Relaxed structures from a DFT study of the C vacancy at the Lomer edge dislocation in C (Fd-3m)

They can include metastable forms and reference structures, such as a clean host or a free molecule. Learned potentials proposed many of the starting structures, and made any amorphous part.

The defect in the dipole's cell (C559, charge -1, net moment 1 μB), relaxed in r2SCAN:
559
Lattice="12.608 -12.6352 -1.2587 12.6073 12.6352 1.2585 0 0 10.0687" pbc="T T T"
C 12.57 -11.275 -0.001
C 13.958 -10.38 -0.001
C 11.423 -10.337 -0.001
C 12.895 -7.67 -0.001
C 15.438 -7.692 -0.001
C 7.956 -7.57 -0.001
C 10.419 -7.634 -0.001
C 11.675 -6.761 -0.001
C 14.181 -6.775 -0.001
C 16.748 -6.787 -0.001
C 6.717 -6.72 -0.001
C 9.209 -6.742 -0.001
C 5.481 -4.22 -0.001
C 7.964 -4.222 -0.001
C 10.399 -4.129 0
C 12.868 -4.071 0
C 15.414 -4.04 0
C 18.017 -3.98 -0.002
C 20.639 -3.974 -0.001
C 6.723 -3.424 -0.001
C 4.308 -3.294 -0.001
C 9.137 -3.297 -0.001
C 11.563 -3.189 0
C 14.071 -3.15 0
C 16.652 -3.099 -0.002
C 22.004 -3.089 -0.001
C 19.326 -3.006 -0.001
C 5.922 -0.839 -0.001
C 7.527 -0.84 0
C 0.965 -0.47 0
C 3.486 -0.541 0
C 9.966 -0.543 0
C 12.492 -0.471 0.002
C 15.043 -0.419 0.007
C 23.64 -0.421 0.001
C 17.648 -0.331 -0.016
C 21.044 -0.303 0
C 12.443 -12.161 1.257
C 14.049 -9.487 1.257
C 11.533 -9.447 1.256
C 12.849 -8.567 1.256
C 15.403 -8.604 1.257
C 10.373 -8.507 1.254
C 6.721 -5.887 1.26
C 9.216 -5.892 1.257
C 11.68 -5.876 1.257
C 14.185 -5.867 1.258
C 16.75 -5.859 1.258
C 19.329 -5.852 1.258
C 5.468 -5.054 1.259
C 7.974 -5.057 1.258
C 10.432 -5.001 1.257
C 12.906 -4.969 1.258
C 15.443 -4.952 1.258
C 18.033 -4.912 1.258
C 6.724 -2.615 1.258
C 4.375 -2.429 1.258
C 9.073 -2.431 1.258
C 11.479 -2.295 1.258
C 13.994 -2.253 1.258
C 16.601 -2.19 1.258
C 22.068 -2.183 1.258
C 19.318 -2.078 1.258
C 5.637 -1.666 1.258
C 7.812 -1.667 1.258
C 3.308 -1.428 1.258
C 10.141 -1.43 1.258
C 12.623 -1.36 1.258
C 15.166 -1.312 1.258
C 23.507 -1.309 1.258
C 17.81 -1.204 1.258
C 20.881 -1.184 1.258
C 5.159 1.192 1.258
C 8.293 1.191 1.258
C 2.515 1.311 1.258
C 10.944 1.309 1.258
C 13.524 1.357 1.258
C 16.151 1.421 1.258
C 22.658 1.43 1.258
C 20.226 1.666 1.258
C 6.724 2.077 1.258
C 3.966 2.186 1.258
C 9.485 2.187 1.258
C 12.109 2.257 1.258
C 14.675 2.307 1.258
C 21.568 2.438 1.258
C 17.231 2.521 1.258
C 19.059 2.622 1.258
C 5.425 4.902 1.258
C 8.02 4.903 1.258
C 10.614 4.946 1.258
C 13.156 4.968 1.258
C 15.627 5.01 1.258
C 18.074 5.091 1.258
C 6.722 5.843 1.258
C 9.303 5.851 1.258
C 11.869 5.863 1.258
C 14.373 5.88 1.258
C 16.829 5.912 1.258
C 15.651 8.512 1.258
C 10.636 8.602 1.258
C 13.183 8.568 1.258
C 11.982 9.489 1.258
C 14.489 9.451 1.258
C 12.589 -11.274 2.515
C 13.966 -10.381 2.515
C 11.45 -10.338 2.514
C 12.897 -7.67 2.515
C 15.438 -7.692 2.516
C 7.959 -7.569 2.514
C 10.421 -7.634 2.514
C 11.676 -6.761 2.514
C 14.182 -6.775 2.516
C 16.749 -6.787 2.516
C 6.72 -6.718 2.522
C 9.211 -6.742 2.513
C 5.481 -4.22 2.517
C 7.964 -4.222 2.517
C 10.4 -4.129 2.516
C 12.868 -4.071 2.516
C 15.414 -4.04 2.516
C 18.017 -3.98 2.517
C 20.639 -3.974 2.516
C 6.723 -3.423 2.517
C 4.308 -3.294 2.517
C 9.137 -3.297 2.516
C 11.563 -3.189 2.516
C 14.071 -3.15 2.515
C 16.652 -3.099 2.518
C 22.004 -3.089 2.516
C 19.326 -3.006 2.517
C 5.922 -0.839 2.516
C 7.528 -0.839 2.516
C 0.965 -0.47 2.515
C 3.486 -0.541 2.516
C 9.966 -0.543 2.515
C 12.492 -0.471 2.513
C 15.043 -0.419 2.508
C 23.64 -0.421 2.514
C 17.648 -0.331 2.532
C 21.044 -0.303 2.515
C 4.994 0.317 2.516
C 8.456 0.316 2.516
C 2.379 0.428 2.516
C 11.075 0.427 2.515
C 13.629 0.472 2.513
C 16.185 0.534 2.513
C 22.521 0.542 2.514
C 20.072 0.828 2.528
C 6.723 2.998 2.516
C 4.034 3.089 2.516
C 9.414 3.089 2.516
C 12.009 3.148 2.515
C 14.529 3.19 2.513
C 16.956 3.327 2.52
C 21.704 3.301 2.511
C 19.275 3.433 2.516
C 5.407 3.97 2.516
C 8.039 3.97 2.516
C 10.652 4.033 2.515
C 13.205 4.07 2.514
C 15.675 4.138 2.515
C 20.536 4.222 2.508
C 18.085 4.277 2.544
C 9.3 6.78 2.516
C 11.865 6.773 2.516
C 14.368 6.765 2.516
C 16.827 6.755 2.518
C 15.615 7.643 2.517
C 8.016 7.727 2.516
C 10.606 7.689 2.516
C 13.144 7.671 2.516
C 14.577 10.343 2.516
C 12.064 10.384 2.516
C 13.437 11.278 2.516
C 18.607 0.712 2.704
C 12.452 -12.16 3.774
C 14.053 -9.487 3.774
C 11.545 -9.444 3.774
C 12.855 -8.566 3.774
C 15.404 -8.604 3.775
C 10.387 -8.501 3.774
C 6.723 -5.886 3.778
C 9.217 -5.891 3.774
C 11.681 -5.876 3.774
C 14.185 -5.868 3.774
C 16.75 -5.86 3.775
C 19.329 -5.853 3.775
C 5.468 -5.054 3.777
C 7.975 -5.057 3.776
C 10.432 -5.001 3.774
C 12.906 -4.969 3.774
C 15.443 -4.953 3.775
C 18.033 -4.913 3.775
C 6.724 -2.615 3.775
C 4.374 -2.428 3.775
C 9.073 -2.43 3.774
C 11.477 -2.295 3.773
C 13.99 -2.252 3.772
C 16.583 -2.204 3.785
C 22.067 -2.183 3.775
C 19.316 -2.085 3.779
C 5.637 -1.665 3.775
C 7.811 -1.666 3.775
C 3.309 -1.427 3.775
C 10.14 -1.43 3.774
C 12.619 -1.359 3.773
C 15.159 -1.311 3.773
C 23.507 -1.307 3.774
C 17.774 -1.227 3.787
C 20.872 -1.187 3.775
C 5.161 1.192 3.775
C 8.289 1.191 3.774
C 2.521 1.312 3.774
C 10.929 1.31 3.774
C 13.471 1.36 3.771
C 15.951 1.43 3.768
C 22.719 1.435 3.772
C 18.253 1.65 3.791
C 20.402 1.677 3.771
C 6.723 2.077 3.775
C 3.968 2.186 3.775
C 9.48 2.186 3.774
C 12.091 2.254 3.773
C 14.609 2.295 3.77
C 17.005 2.437 3.773
C 21.657 2.439 3.772
C 19.314 2.622 3.776
C 5.425 4.902 3.775
C 8.02 4.902 3.775
C 10.614 4.945 3.774
C 13.155 4.968 3.774
C 15.626 5.01 3.776
C 18.075 5.094 3.788
C 6.722 5.843 3.775
C 9.303 5.851 3.775
C 11.868 5.863 3.774
C 14.372 5.88 3.775
C 16.828 5.912 3.782
C 15.65 8.513 3.776
C 10.636 8.602 3.775
C 13.183 8.568 3.775
C 11.982 9.489 3.775
C 14.489 9.451 3.775
C 12.594 -11.273 5.034
C 13.969 -10.38 5.034
C 11.456 -10.336 5.034
C 12.899 -7.669 5.033
C 15.439 -7.692 5.033
C 7.969 -7.564 5.034
C 10.427 -7.631 5.034
C 11.679 -6.759 5.033
C 14.182 -6.776 5.033
C 16.748 -6.788 5.034
C 6.721 -6.725 5.034
C 9.216 -6.738 5.034
C 5.481 -4.218 5.034
C 7.965 -4.221 5.033
C 10.399 -4.129 5.033
C 12.867 -4.071 5.033
C 15.41 -4.044 5.036
C 18.015 -3.982 5.036
C 20.639 -3.977 5.034
C 6.723 -3.423 5.033
C 4.308 -3.293 5.034
C 9.137 -3.296 5.033
C 11.562 -3.189 5.033
C 14.068 -3.151 5.033
C 16.644 -3.105 5.037
C 22.005 -3.09 5.033
C 19.327 -3.008 5.035
C 5.922 -0.839 5.033
C 7.526 -0.84 5.033
C 0.97 -0.47 5.033
C 3.487 -0.541 5.033
C 9.961 -0.543 5.033
C 12.477 -0.472 5.032
C 15.012 -0.426 5.032
C 23.648 -0.423 5.033
C 17.611 -0.321 5.038
C 21.04 -0.309 5.034
C 4.995 0.317 5.033
C 8.453 0.316 5.033
C 2.383 0.428 5.033
C 11.066 0.427 5.033
C 13.603 0.473 5.032
C 16.117 0.543 5.033
C 22.543 0.548 5.033
C 20.12 0.854 5.038
C 6.723 2.998 5.033
C 4.035 3.089 5.033
C 9.411 3.089 5.033
C 12.001 3.148 5.032
C 14.507 3.19 5.031
C 16.924 3.306 5.032
C 21.731 3.307 5.032
C 19.322 3.435 5.033
C 5.407 3.969 5.033
C 8.039 3.97 5.033
C 10.648 4.033 5.033
C 13.197 4.071 5.032
C 15.662 4.136 5.033
C 18.088 4.241 5.036
C 20.56 4.234 5.033
C 9.3 6.78 5.033
C 11.864 6.772 5.033
C 14.367 6.764 5.034
C 16.826 6.755 5.037
C 15.614 7.643 5.035
C 8.016 7.726 5.034
C 10.606 7.688 5.033
C 13.143 7.671 5.033
C 14.577 10.344 5.033
C 12.064 10.385 5.033
C 13.437 11.279 5.033
C 18.529 0.848 5.058
C 12.452 -12.16 6.293
C 14.053 -9.487 6.293
C 11.545 -9.444 6.293
C 12.855 -8.566 6.293
C 15.404 -8.604 6.292
C 10.387 -8.501 6.293
C 6.723 -5.886 6.289
C 9.217 -5.891 6.293
C 11.68 -5.876 6.293
C 14.183 -5.869 6.293
C 16.749 -5.861 6.292
C 19.329 -5.854 6.292
C 5.468 -5.054 6.29
C 7.975 -5.056 6.291
C 10.432 -5.001 6.293
C 12.905 -4.969 6.293
C 15.439 -4.957 6.292
C 18.032 -4.915 6.292
C 6.723 -2.615 6.292
C 4.374 -2.428 6.292
C 9.072 -2.431 6.292
C 11.474 -2.296 6.292
C 13.985 -2.255 6.292
C 16.582 -2.196 6.292
C 22.069 -2.184 6.292
C 19.325 -2.082 6.292
C 5.637 -1.666 6.292
C 7.811 -1.667 6.292
C 3.309 -1.427 6.292
C 10.138 -1.43 6.292
C 12.614 -1.36 6.292
C 15.148 -1.313 6.292
C 23.51 -1.308 6.292
C 17.772 -1.198 6.292
C 20.876 -1.189 6.292
C 5.161 1.192 6.292
C 8.287 1.191 6.292
C 2.523 1.312 6.292
C 10.924 1.31 6.292
C 13.46 1.36 6.292
C 15.931 1.433 6.292
C 22.726 1.436 6.292
C 18.242 1.671 6.292
C 20.411 1.68 6.292
C 6.723 2.076 6.292
C 3.968 2.186 6.292
C 9.478 2.186 6.292
C 12.085 2.254 6.292
C 14.596 2.298 6.292
C 16.989 2.441 6.292
C 21.667 2.443 6.292
C 19.323 2.628 6.292
C 5.425 4.901 6.292
C 8.02 4.902 6.292
C 10.613 4.945 6.292
C 13.152 4.968 6.292
C 15.622 5.007 6.292
C 18.076 5.076 6.292
C 6.722 5.843 6.292
C 9.302 5.85 6.292
C 11.867 5.863 6.292
C 14.37 5.88 6.292
C 16.829 5.904 6.292
C 15.649 8.514 6.292
C 10.636 8.602 6.292
C 13.182 8.569 6.292
C 11.982 9.489 6.292
C 14.489 9.452 6.292
C 6.72 -6.718 7.545
C 5.481 -4.219 7.55
C 15.41 -4.044 7.548
C 18.015 -3.982 7.549
C 16.644 -3.105 7.547
C 19.327 -3.008 7.55
C 17.611 -0.321 7.546
C 18.529 0.848 7.526
C 20.12 0.854 7.546
C 18.088 4.241 7.548
C 16.826 6.755 7.548
C 15.614 7.643 7.549
C 12.589 -11.274 7.552
C 13.966 -10.381 7.552
C 11.45 -10.338 7.553
C 12.896 -7.67 7.552
C 15.438 -7.693 7.551
C 7.959 -7.569 7.554
C 10.421 -7.634 7.554
C 11.676 -6.761 7.553
C 14.181 -6.776 7.552
C 16.748 -6.788 7.551
C 9.211 -6.741 7.554
C 7.964 -4.222 7.55
C 10.399 -4.129 7.552
C 12.867 -4.071 7.552
C 20.639 -3.976 7.55
C 6.723 -3.423 7.55
C 4.308 -3.294 7.55
C 9.137 -3.297 7.551
C 11.562 -3.189 7.552
C 14.068 -3.151 7.551
C 22.005 -3.09 7.551
C 5.922 -0.839 7.551
C 7.526 -0.84 7.551
C 0.97 -0.47 7.551
C 3.488 -0.541 7.551
C 9.961 -0.543 7.551
C 12.477 -0.472 7.552
C 15.012 -0.426 7.552
C 23.648 -0.423 7.551
C 21.04 -0.309 7.55
C 4.995 0.317 7.551
C 8.453 0.316 7.551
C 2.383 0.428 7.551
C 11.065 0.427 7.552
C 13.603 0.473 7.552
C 16.117 0.543 7.551
C 22.543 0.548 7.551
C 6.723 2.998 7.551
C 4.035 3.088 7.551
C 9.411 3.089 7.551
C 12.001 3.148 7.552
C 14.507 3.19 7.553
C 16.924 3.306 7.552
C 21.731 3.307 7.553
C 19.322 3.435 7.551
C 5.407 3.969 7.551
C 8.039 3.969 7.551
C 10.648 4.033 7.551
C 13.197 4.071 7.552
C 15.662 4.136 7.552
C 20.56 4.234 7.551
C 9.3 6.779 7.551
C 11.864 6.772 7.551
C 14.367 6.765 7.55
C 8.017 7.725 7.551
C 10.606 7.688 7.551
C 13.143 7.671 7.551
C 14.578 10.344 7.551
C 12.065 10.384 7.551
C 13.438 11.279 7.551
C 12.443 -12.161 8.81
C 14.048 -9.488 8.81
C 11.533 -9.447 8.811
C 12.849 -8.567 8.811
C 15.402 -8.604 8.81
C 10.373 -8.507 8.814
C 6.721 -5.887 8.808
C 9.216 -5.892 8.81
C 11.68 -5.876 8.81
C 14.185 -5.868 8.81
C 16.75 -5.86 8.809
C 19.329 -5.853 8.809
C 5.468 -5.054 8.808
C 7.974 -5.057 8.809
C 10.431 -5.001 8.81
C 12.905 -4.969 8.81
C 15.443 -4.953 8.809
C 18.033 -4.913 8.809
C 6.724 -2.615 8.81
C 4.374 -2.429 8.81
C 9.072 -2.431 8.81
C 11.476 -2.295 8.811
C 13.99 -2.252 8.812
C 16.583 -2.204 8.799
C 22.067 -2.183 8.809
C 19.316 -2.085 8.805
C 5.637 -1.666 8.81
C 7.811 -1.667 8.81
C 3.309 -1.428 8.81
C 10.139 -1.43 8.81
C 12.619 -1.359 8.811
C 15.158 -1.311 8.811
C 23.507 -1.307 8.81
C 17.773 -1.226 8.797
C 20.872 -1.187 8.81
C 5.161 1.192 8.81
C 8.289 1.191 8.81
C 2.521 1.311 8.81
C 10.929 1.31 8.811
C 13.471 1.36 8.813
C 15.951 1.43 8.816
C 22.719 1.435 8.812
C 18.253 1.65 8.793
C 20.402 1.678 8.814
C 6.723 2.076 8.81
C 3.968 2.186 8.81
C 9.48 2.186 8.81
C 12.091 2.254 8.812
C 14.609 2.295 8.814
C 17.005 2.437 8.812
C 21.657 2.439 8.812
C 19.314 2.622 8.808
C 5.425 4.901 8.81
C 8.02 4.902 8.81
C 10.614 4.945 8.81
C 13.155 4.968 8.811
C 15.626 5.01 8.809
C 18.075 5.094 8.796
C 6.722 5.843 8.81
C 9.303 5.851 8.81
C 11.868 5.863 8.81
C 14.372 5.88 8.81
C 16.828 5.912 8.803
C 15.65 8.513 8.809
C 10.636 8.602 8.809
C 13.183 8.568 8.809
C 11.982 9.489 8.81
C 14.489 9.451 8.809
C 18.607 0.712 9.881
C 18.085 4.277 10.041
C 4.994 0.317 10.068
C 8.456 0.316 10.068
C 2.379 0.428 10.068
C 11.075 0.427 10.069
C 13.629 0.472 10.071
C 16.185 0.534 10.071
C 22.521 0.542 10.07
C 20.072 0.828 10.056
C 6.723 2.998 10.068
C 4.034 3.089 10.068
C 9.414 3.089 10.069
C 12.009 3.148 10.069
C 14.529 3.19 10.071
C 16.956 3.327 10.064
C 21.704 3.301 10.073
C 19.275 3.433 10.068
C 5.407 3.969 10.068
C 8.039 3.97 10.068
C 10.652 4.033 10.069
C 13.205 4.07 10.071
C 15.675 4.138 10.069
C 20.536 4.222 10.076
C 9.3 6.78 10.068
C 11.865 6.772 10.068
C 14.368 6.765 10.068
C 16.827 6.755 10.066
C 15.615 7.643 10.067
C 8.016 7.726 10.068
C 10.606 7.688 10.068
C 13.144 7.671 10.068
C 14.577 10.343 10.068
C 12.064 10.385 10.069
C 13.437 11.279 10.069
